GGA-PBE run on orthorhombic ZrCrP (space group Pnma) finished: enthalpy of formation = -0.95 eV atom⁻¹
r²SCAN run on AuP (space group Imma) finished: magnetic moment = 0.00 μB/atom
PBE+D3 run on monoclinic Li5AlTe4 (space group P21/m) finished: D_calc = 4.14 g/cm3
GGA-PBE run on orthorhombic Ta8Os3B6 (space group Cmmm) finished: D_calc = 16.03 g/cm3, ΔE vs. competing phases = 27 meV per atom, atomisation energy per atom = 8.14 eV atom⁻¹, total DOS at the Fermi energy = 0.51 per eV per atom
GGA-PBE run on NiCo2O4 (space group Imma) finished: mean atomic volume = 9.5 Å^3/atom
GGA-PBE run on orthorhombic LiMnCrS4 (space group Imma) finished: largest local moment = 2.93 μB, μ0M = 0.56 T, absolute DOS spin polarization at EF = 28 %, energy advantage of parallel spin alignment over the best alternative arrangement = 1.6 meV per magnetic atom
r²SCAN run on KInI4 (space group I41/amd) finished: computed bandgap energy = 2.65 eV
r2SCAN+U fit to orders, Monte Carlo run on Ac2NiMnO6 (space group Fm-3m), transition: Curie finished: Curie temperature from exchange parameters fitted to energies of magnetic configurations = 348 K
GGA-PBE run on cubic CsRbSe (space group F-43m) finished: mean atomic volume = 48.1 Å^3/atom
r²SCAN run on hexagonal Th7Fe3 (space group P63mc) finished: shear elastic modulus = 18 GPa, modulus of elasticity in tension = 48 GPa
r2SCAN+D4 run on monoclinic PNH3Cl3 (space group Cm) finished: computed lowest direct bandgap = 3.78 eV
r²SCAN run on Ba2YAsO6 (space group Fm-3m) finished: electronic part of the relative permittivity at the r²SCAN level = 4.14
HSEsol run on tetragonal SrCu2S2 (space group I4/mmm) finished: magnetic moment = 0.00 μB/atom
GGA-PBEsol run on trigonal Ni2Al2Si (space group P3m1) finished: D_calc = 5.14 g/cm3, total DOS at the Fermi energy = 0.21 per eV per atom
r2SCAN+rVV10 run on trigonal IrSeI (space group P3m1) finished: enthalpy of formation = -0.18 eV atom⁻¹
r²SCAN run on trigonal Li2TiF6 (space group P-31m) finished: enthalpy of formation = -3.51 eV atom⁻¹